r2SCAN+rVV10 run on wurtzite ZnO with titanium substituted on 4.17% of cation sites and a compensating cation-vacancy concentration of 4.17% of cation sites, zero stress, one Zn44Ti2O48 SQS supercell, best unconstrained minimum-energy path found for switching 48 f.u. (remark: not checked against measurements) finished: energy barrier to polarisation reversal, ΔEb = 45.4 meV per formula unit
RPBE//r2SCAN+rVV10 run on initially bare Si-Co-Si-trilayer-terminated CoSi2(111) after adsorption of 8.2 S per nm², reaction H2S(g) → S(surface) + H2(g), periodic surface cell, 1.10 nm² in area (remark: not checked against measurements; a rebuilt layer, which a real surface needn't reach) finished: cumulative average reaction energy up to this coverage, starting from zero = -0.82 eV
RPBE on r2SCAN geometries run on NV [P-6m2, No. 187], iron impurity atoms dissolved, chemical-potential range limited by precipitation of the pure elements or by vacancies forming spontaneously, without other compounds as competing phases (remark: the same calculation in r2SCAN missed its lab check; this route is in doubt) finished: equilibrium activation energy Q for diffusion via N vacancies in the V-rich limit, measured from its lowest-energy site = 5.26 eV, activation energy for N-vacancy-mediated diffusion at equilibrium under N-rich conditions, referenced to the most stable site = 11.10 eV
HSE06 run on beta-N4Si3 [P63/m, No. 176], magnesium-silicon pair (Mg(Si)–Si(N)), charge 0, spin 1/2, on the N site with 3 Si at a mean 1.73 Å, about Cs symmetry, nucleus: N with 3 Si at 1.72 to 1.77 Å, 4.57 Å from the atom with the most spin finished: ¹⁴N A-tensor eigenvalue of smallest magnitude = 34.8 MHz, ¹⁴N principal hyperfine coupling constant (middle by magnitude) = 35.2 MHz, largest-magnitude principal value of the ¹⁴N hyperfine tensor = 47.5 MHz, core spin-polarisation contribution to the ¹⁴N Fermi contact term = -3.49 MHz
r²SCAN run on Si [Fd-3m, No. 227], Ag dopant on the Si lattice site at the Shockley partial with 90° between its line and Burgers vector, Burgers vector 1/6⟨112⟩, line along ⟨110⟩, glide plane (111), core structure: glide set, with the double-period reconstruction, one defect per 15.4 Å of line (remark: this method missed its lab check) finished: defect–dislocation binding energy at midgap EF, q = -1 at the core and q = 0 in the bulk, positive for attraction = 1.32 eV, dislocation binding energy of the defect with charge +1, positive if attractive = 1.14 eV, dislocation binding energy of the defect with charge 0, positive if attractive = 1.11 eV, dislocation binding energy of the defect with charge -1, positive if attractive = 1.48 eV
r2SCAN + harmonic transition-state theory run on DB_In (back bonds to 2 P + 1 O) near the Al2O3/InP interface on the In-terminated (001) face of InP, 0.4 Å into the InP from interface 2, the lower cation-terminated (001) face of InP against Al2O3, total charge +1, reaction: In-H → bare In + H in a nearby bond (remark: one path at one site in one model; the bonds that change differ from those named; the products have a lower arrangement; only H's modes are counted; no tunnelling; not checked against measurements) finished: hydrogen-to-deuterium isotope effect on the backward reaction rate at 125 °C = 2.0, hydrogen-to-deuterium isotope effect on the backward reaction rate at 400 °C = 1.6
r²SCAN run on NbSi2 [P6222, No. 180], osmium impurity atoms dissolved, chemical-potential range limited by precipitation of the pure elements or by vacancies forming spontaneously, without other compounds as competing phases (remark: this method missed its lab check; this route is in doubt) finished: activation energy for Nb-vacancy-mediated diffusion at equilibrium under Nb-rich conditions, referenced to the most stable site = 8.78 eV, Si-rich equilibrium activation enthalpy of diffusion via V_Nb, with its most stable site as the zero of energy = 7.18 eV
harmonic transition-state theory on r2SCAN+rVV10//rev-vdW-DF2 run on the reaction Al(CH3CH(CH2)CH3)2* + CuI* → Al(CH3CH(CH2)CH3)2I* + Cu* on Al/Cu-terminated θ-CuAl2(101) (remark: the same calculation in rev-vdW-DF2 missed its lab check on barriers; only an estimate, as no saddle converged) finished: lg(kf/s⁻¹) at 200 °C, site-normalised, unit coverages = 7.7, lg(kf/s⁻¹) at 300 °C, site-normalised, unit coverages = 8.3, lg(kf/s⁻¹) at 400 °C, site-normalised, unit coverages = 8.8, log10 of the backward rate constant in site⁻¹ s⁻¹ at 300 °C and unit coverages = 11.0
HSE06 run on wurtzite AlN [P63mc, No. 186], beryllium-hydrogen pair (Be(Al)–H(i)), charge -1, spin 1/2, about Cs symmetry, nucleus: Al with 4 N at 1.87 to 1.90 Å, 4.0 Å from the atom with the most spin (remark: this charge is never the stable one; the isotropic part lacks core polarization) finished: isotropic component of the aluminum-27 hyperfine interaction = 23.7 MHz, ²⁷Al anisotropic hyperfine constant b (A∥ = a + 2b) = 2.34 MHz
G0W0@ωB97X-D3(BJ)//ωB97X-D3(BJ) run on gaseous acac, name: the neutral radical of the acetylacetonato ligand (remark: not checked against measurements) finished: ionisation energy of occupied level 1, counted from the highest, degenerate levels grouped = 10.0 eV, ionisation energy of occupied level 2, counted from the highest, degenerate levels grouped = 10.2 eV, ionisation energy of occupied level 3, counted from the highest, degenerate levels grouped = 10.2 eV, ionisation energy of occupied level 4, counted from the highest, degenerate levels grouped = 10.6 eV, ionisation energy of occupied level 5, counted from the highest, degenerate levels grouped = 10.8 eV, ionisation energy of occupied level 6, counted from the highest, degenerate levels grouped = 12.8 eV
PBEsol + non-self-consistent spin-orbit coupling on rescaled r2SCAN geometries run on NbAs [I41md], free-standing 1.13 nm thick (112) film, 10 atomic layers, unlike faces with the top one Nb-terminated, with 3.2 H atoms/nm² adsorbed in an ordered layer on the top face, 300 K, current along [1-10] (remark: not checked against measurements; functionals differ widely on its moments) finished: ballistic conductance per unit width = 2.85 G₀/nm, ballistic conductance per unit cross-sectional area = 0.197 ×10¹⁵ S/m², ballistic G/A as a fraction of the bulk value = 3.77, bulk-normalized conductivity (CRTA, same τ as bulk) = 1.45
r2SCAN+rVV10 on rescaled PBEsol geometries run on (501) Pt surface [Fm-3m, No. 225], miscut from (100), without reconstruction (remark: not checked against measurements) finished: electron work function = 5.63 eV; vs experiment: Pt (fcc, Fm-3m): work function 5.65 eV (298 K)
r²SCAN run on near-interface H interstitial in HfSiO4/Si(001), Δz = 3.7 Å into Si from interface 1 (top (001) face, Si against HfSiO4), 2 Si bonded in the +1 state, 1 Si in the -1 state (remark: one site in one model; its depth differs with its charge; the same calculation in HSE06 missed its lab check) finished: Fermi energy relative to the Si VBM at which charge states +1 and -1 are equally stable = 0.13 eV
r2SCAN+rVV10 run on CO on fluorinated hexagonal-phase La2O3(0001) with F at a surface density of 15.0 nm⁻², intact molecule, surface coverage 0.83 nm^-2 (remark: one of several forms of this termination; the surface is metastable, as it has a lower form) finished: E_def,surf = 0.01 eV, E_def(adsorbate) = 0.00 eV, adsorbate-surface interaction energy E_int at the adsorbed geometry = -0.35 eV, nonlocal dispersion contribution to the adsorption energy = -0.09 eV, adsorption-induced change in zero-point energy = 0.04 eV, harmonic wavenumber of the highest-frequency adsorbate mode = 2233 1/cm
rev-vdW-DF2 run on reaction SiH3N(CH3)2* → SiH2N(CH3)2* + H* on Si-terminated MnP-type RhSi(011) (axes b < a < c) precovered with 3.8 PF3 per nm², slab area 1.58 × 10⁻¹⁴ cm² per cell (remark: this method missed its lab check on clean surfaces' barriers; the layer rearranges into a higher form than its reference, and a lower one may exist) finished: apparent activation barrier, referenced to the gas-phase reactant = -0.86 eV, transition-state destabilization relative to the clean surface, both energies referenced to the gas (positive = less stable) = 0.85 eV
PBEsol run on Ni3Sn4 [C2/m, No. 12], Ni3Sn4-type, b < c < a, β = 105°, tensile σ along [100], all other σij = 0 (remark: not checked against measurements) finished: critical engineering strain εc at peak tensile stress = 12 %
PBEsol on HSE06 geometries run on m-HfO2, indium-tantalum pair (In(Hf)–Ta(Hf)), charge -1, spin 1/2, about C1 symmetry, nucleus: O with 3 Hf at 2.16 to 2.25 Å and 1 Ta at 2.17 Å, 2.17 Å from the atom with the most spin finished: a_iso(¹⁷O) = 2.00 MHz, electron–nuclear dipolar coupling constant T for ¹⁷O (A∥ = A_iso + 2T) = -3.95 MHz, CQ(¹⁷O) = -1.02 MHz, atomic spin population (Voronoi partitioning) = 0.043 electrons
HSE06 run on sinoite (N2OSi2), molybdenum dopant on a silicon site (Mo(Si)) (remark: a further charge may be stable) finished: minimum stable charge q_min = -4 e
ωB97M-V/SMD//B3LYP-D4 run on oxidation of the Si–H bond in SiH(OH)2-H by HO2⁻ in water, 1 M etchant, +3 explicit H2O, multi-step oxidation (remark: this method missed its lab check; probably too high, as this functional overestimates saddles with a long O-O bond) finished: gas-phase ΔEel part of the activation Gibbs energy at 25 °C = 65.7 kJ mol⁻¹, implicit solvation term in ΔG‡ (25 °C) = -3.2 kJ mol⁻¹, contribution of the zero-point energy change to the free energy of activation at 25 °C = -3.2 kJ mol⁻¹, thermal enthalpy term ΔH‡_therm of the Gibbs energy of activation at 25 °C = -2.7 kJ mol⁻¹, −TΔS contribution to ΔG‡ at 25 °C = 8.5 kJ mol⁻¹
rev-vdW-DF2 run on OH adsorbed on Rh(111) precovered with 1.3 hfac per nm², 1.57 nm² cell, hfac: hexafluoroacetylacetonate (remark: this method missed its lab check on clean surfaces; the clean surface's cell may differ in width) finished: adsorption energy difference from the bare surface (positive if weaker) = -0.17 eV
PBEsol run on FePt [P4/mmm, No. 123], cleavage fracture on (001) planes, L10-ordered, one face Fe-terminated and the other Pt-terminated, cut across a 1.86 Å interplanar gap finished: largest site magnetic moment with the two halves pulled rigidly apart by 1.4 Å = 3.01 μ_B, largest site magnetic moment with the two halves pulled rigidly apart by 1.9 Å = 3.00 μ_B, largest site magnetic moment with the two halves pulled rigidly apart by 2.6 Å = 2.98 μ_B, largest site magnetic moment with the two halves pulled rigidly apart by 3.6 Å = 2.97 μ_B, largest site magnetic moment with the two halves moved rigidly far apart = 2.96 μ_B
PBEsol run on (111)-oriented BaTiO3/BaZrO3 perovskite superlattice, 1 and 1 cation planes in turn, stress-free, space group Fm-3m, pseudocubic axes a ≤ b ≤ c (remark: the same calculation in r2SCAN+rVV10 missed its lab check) finished: soft-mode frequency along the a axis = 121 1/cm, soft TO mode frequency for E ∥ b = 121 1/cm, frequency of the soft mode polarized along c = 121 1/cm, soft-mode dielectric strength normalised to the sum over all polar phonons (E ∥ a) = 0.78, proportion of the ionic dielectric response along b arising from the soft phonon = 0.78, soft-mode fraction of the ionic dielectric tensor component ε_ion,cc = 0.78
rev-vdW-DF2 run on CO* → C* + O* over Al–Co-terminated CoAl(110) bearing 6.6 CO per nm², slab area 0.91 × 10⁻¹⁴ cm² per cell (remark: the layer rearranges into a higher form than its reference, and a lower one may exist) finished: C-O bond length in the transition state (breaking bond) = 1.75 Å, magnitude of the TS imaginary frequency with the slab atoms held fixed = 429 1/cm, Bader charge on the adsorbate in the transition state (net) = -2.13 e, ZPE correction to the forward barrier = -0.07 eV
harmonic transition-state theory on optB88-vdW//rev-vdW-DF2 run on reaction Ru(C6H6)(chd)* + O* → Ru(cyclo[CCHCHCHCHCH])(chd)* + OH* on Ru(0001), chd: 1,3-cyclohexadiene (remark: the same calculation in rev-vdW-DF2 missed its lab check on barriers; an adsorbate's ring lies on the surface, and has nearly left its metal) finished: log10 of the backward rate constant in site⁻¹ s⁻¹ at 300 °C and unit coverages = -14.8
r²SCAN run on amorphous gallium-zinc oxide (2:1 Ga:Zn), Ga atom (bonded to 5 O; 3.19 Å from the defect) at interstitial H (charge -1; as H on metal; nearest metals Zn at 1.6 Å, Ga at 1.8 Å, Ga at 2.9 Å, Zn at 3.1 Å and Zn at 3.2 Å) (remark: such values missed their lab check; a learned potential made the glass; usually not the lowest form at this charge) finished: ⁷¹Ga C_Q = -15.0 MHz, ηQ = 0.56
DD-RSH-CAM run on zinc blende BP [F-43m, No. 216], interstitial potassium atom (K(i)) (remark: a lower state may be missing; the carriers may be the host's own; a further charge may be stable; this method missed its lab check) finished: highest thermodynamically stable charge state = 1 e
PBEsol on r2SCAN geometries run on Bi_Ni in a-Ni60Nb40, averaged over the different sites (remark: the same calculation in r2SCAN missed its lab check; a learned potential made the glass; only 1 site gave a value; sites were chosen for an easy hop of the host's atom) finished: excess activation energy of vacancy-mediated hopping over Ni's own (hop barrier difference less vacancy binding) = -0.58 eV
r²SCAN run on 2H-MoS2 [P63/mmc, No. 194], fluorine-niobium pair (F(S)–Nb(Mo)), 2H polytype, at the measured lattice, charge 0, atom: Nb with 1 F at 2.22 Å and 5 S at 2.42 to 2.43 Å, part of the defect finished: ground-state Bader charge of Nb = 1.69 e
LAK on r2SCAN geometries run on amorphous indium-zinc oxide (1:1 In:Zn), O atom (bonded to 1 In and 3 Zn at 1.99 to 2.18 Å), quenched sample no. 6, free of defects (remark: such values missed their lab check; a learned potential made the glass) finished: ¹⁷O NMR quadrupolar coupling parameter C_Q = 3.13 MHz
ωB97X-D3(BJ) run on transition state for the gas-phase ligand-exchange reaction AlH(CH3)2 + SnCl4 → AlH(CH3)Cl + Sn(CH3)Cl3, singlet reaction channel finished: modulus of the imaginary frequency ω‡ = 94 1/cm, Hirshfeld group charge Q of the atoms originating from the first reactant = -0.14 e
HSE06 run on MgSe4Zn3 [P-43m, No. 215], iridium dopant on a zinc site (Ir(Zn)), ordered phase of the alloy finished: nearest-neighbour Ir–Se distance, charge state -1 = 2.43 Å, off-center distance of the Ir dopant, charge state -1 = 0.39 Å
r²SCAN run on amorphous gallium-zinc oxide (1:1 Ga:Zn), O atom (bonded to 2 Ga and 1 Zn; 2.83 Å from the defect) at an O vacancy holding one H (charge -1; as H on metal; the missing O was bonded to 1 Ga and 2 Zn; nearest metals Zn at 1.5 Å, Zn at 2.1 Å, Ga at 2.7 Å, Ga at 2.9 Å and Ga at 3.4 Å) (remark: such values missed their lab check; a learned potential made the glass; metals trap two of the electrons) finished: ¹⁷O NMR quadrupolar coupling parameter C_Q = 4.34 MHz, ηQ = 0.55